Calculated properties

1. a-SiO$_{2}$ (4.1 OH/nm²), band of the symmetric C-H stretch of CH3 bonded to N (one mode per cell) at the reacting site after the step (O)2Hf(NEtMe)2* + H2O → (O)2Hf(NEtMe)(OH)* + HNEtMe (earlier: Hf(NEtMe)4 binds at O-H and loses NEtMe as HNEtMe, then the grafted group loses NEtMe as HNEtMe to another O-H), cell covering 1.5 square nanometres: r2SCAN+rVV10 (remark: one small patch, and a learned potential made the glass; the product may have lower forms) avg. bond length (stretching bonds) 1.098 angstrom, Cartesian force constant of the bonded pair projected onto the bond axis 28.3 eV/Å²